gas-phase dissociative electron attachment e⁻ + SiMe3(OiPr) → SiMe3 + OiPr⁻; r²SCAN-D4//ωB97X-D3(BJ) (remark: not checked against measurements); thermochemical onset at 0 K 3.11 eV
gas-phase dissociative ionization e⁻ + Nb(vinyl)F4 → NbF4⁺ + C2H3 + 2 e⁻; r²SCAN-D4//ωB97X-D3(BJ) (remark: not checked against measurements); thermochemical onset at 0 K 10.71 eV